First-principles data

## ordered Ba0.5Ca0.5TcO3 (P-62c)
r2SCAN results
formation energy per atom: -2.3 eV per atom

## FeCo2Ni (Fm-3m)
r2SCAN results
formation energy per atom: 0.0 eV per atom

## NaEuMo2O8 (sodium europium molybdate) (C2/m)
r2SCAN results
formation energy per atom: -2.4 eV per atom

## FrFeSn2O6 (P2/c)
r²SCAN+U results
formation energy per atom: -1.8 eV per atom

## Sr2NiTeO6 (Fm-3m)
r²SCAN+U results
formation energy per atom: -2.2 eV per atom

## NaSnAs (P63mc)
HSEsol results
formation energy per atom: -0.4 eV per atom

## Li2AgNbO4 (I-42m)
r2SCAN results
formation energy per atom: -2.1 eV per atom

## 2H-cadmium iodide
HSEsol results
formation energy per atom: -0.7 eV per atom
expt.: formation enthalpy = -203 kJ/mol (CdI2 type)

## Li3AlF6 (lithium hexafluoroaluminate) (Fm-3m)
PBE0 results
formation energy per atom: -3.2 eV per atom
expt.: Li3AlF6 (rhomb): formation enthalpy = -3376.5 kJ/mol (298 K)

## LaNpIr3In (P-3m1)
r2SCAN results
formation energy per atom: -0.6 eV per atom

## SrP2O6 (strontium metaphosphate) (Fdd2)
r2SCAN results
formation energy per atom: -2.7 eV per atom
expt.: SrP2O6 (phase not stated): formation enthalpy = -587.5 kcal/mol (derived from vapour pressure data, Knudsen effusion)

## Li3Ti5Al8 (P4/mmm)
r2SCAN results
formation energy per atom: -0.3 eV per atom

## B3O4F (Cmc21)
r²SCAN+rVV10 results
formation energy per atom: -2.6 eV per atom

## ordered VBr0.5Cl1.5 (Pmmn)
r²SCAN+rVV10 results
formation energy per atom: -1.6 eV per atom

## GdPd3Te6 (R-3)
r²SCAN+rVV10 results
formation energy per atom: -0.5 eV per atom

## Sr2ZrCl8 (P-1)
r2SCAN results
formation energy per atom: -2.5 eV per atom

## ScZr2Ni4Al2Si2 (Immm)
PBE results
formation energy per atom: -0.7 eV per atom

## Fr3CrO4F (I4/mcm)
r2SCAN results
formation energy per atom: -2.3 eV per atom

## PrMgPt (P-62m)
r2SCAN results
formation energy per atom: -0.9 eV per atom

## La2CuAlO6 (R-3)
HSE06 results
formation energy per atom: -2.7 eV per atom

## (C4H4N2)(Br2) (C2/m)
r²SCAN+D4 results
formation energy per atom: 0.0 eV per atom

## Mn2Fe2Co (P4/nmm)
r2SCAN results
formation energy per atom: -0.1 eV per atom

## ordered BeSe0.6S0.4 (Cmc21)
HSE06 results
formation energy per atom: -1.0 eV per atom

## P4S5 (P21/m)
r²SCAN+rVV10 results
formation energy per atom: -0.2 eV per atom
expt.: P4S5 (P21): formation enthalpy = -72.8 kcal/mol (298 K)